At the MACE-MPA-0 (machine-learned potential) level, AgIn₂BiS₂ in I-4m2, #119 shows a lowest ω_opt(Γ) (< 0 if imaginary) of 34.51 cm-1.

At the LDA level, In₂Al₂SbAs₃ in P-4m2, #115 shows a computed direct band gap of 0.355 eV.